According to PET-OMAD-S (machine-learned potential), Ti3Mo2Ge3C8 [P3m1] (remark: without LO-TO splitting) has an ω_max(Γ) of 704 cm-1.

At the PBEsol level, SrTiF5 [C2/c] (at 1.5 GPa) (remark: without LO-TO splitting) shows an ω_max(Γ) of 581 cm-1.

At the HSE06 level, Ba3GaO4F [I4/mcm] (remark: without LO-TO splitting) shows an ω_max(Γ) of 639 cm-1.

According to PBEsol+D3(BJ), Au2CdSnS4 [I-42m] (remark: without LO-TO splitting) has an ω_max(Γ) of 332 cm-1.

According to PET-OMAD-S (machine-learned potential), AgLa2Y [P4/mmm] (remark: without LO-TO splitting) has an ω_max(Γ) of 115 cm-1.

At the SevenNet-0 (machine-learned potential) level, Pb4SSe2Te [P2/m] (remark: without LO-TO splitting) shows an ω_max(Γ) of 151 cm-1.

At the HSE06+D3(BJ) level, ZrPb2S5Se [P3m1] (on the lattice of ZrSn2S5Se) (remark: without LO-TO splitting) shows an ω_max(Γ) of 355 cm-1.

According to PET-OMat-S (machine-learned potential), PtZn2Ga [P6_3/mmc] (remark: without LO-TO splitting) has an ω_max(Γ) of 221 cm-1.

According to PBEsol, RhNi2AgAl4 [P4/mmm] (remark: without LO-TO splitting) has an ω_max(Γ) of 341 cm-1.

At the LDA level, Fe2NiGa [F-43m] (remark: without LO-TO splitting) shows an ω_max(Γ) of 274 cm-1.

According to HSE06, CsMgSbBr6 [P312] (pressure: 6 GPa) (remark: without LO-TO splitting) has an ω_max(Γ) of 293 cm-1.

At the r²SCAN+D3(BJ) level, Al2PbBr6 [R3] (keeping the Ga2PbBr6 lattice) (remark: without LO-TO splitting) shows an ω_max(Γ) of 482 cm-1.

At the PBEsol level, Pt3Au2 [P-3m1] (biaxially strained by +2% in the (11-20) plane) (remark: without LO-TO splitting) shows an ω_max(Γ) of 149 cm-1.

At the HSE06 level, La2CuSbS5 [Ima2] (remark: without LO-TO splitting) shows an ω_max(Γ) of 350 cm-1.

At the SevenNet-l3i5 (machine-learned potential) level, TiCuGe [P4/nmm] (remark: without LO-TO splitting) shows an ω_max(Γ) of 261 cm-1.

According to r²SCAN, Si4GeSn3 [P2] (+2.4% uniaxial strain along [001], other dimensions held) (remark: without LO-TO splitting) has an ω_max(Γ) of 406 cm-1.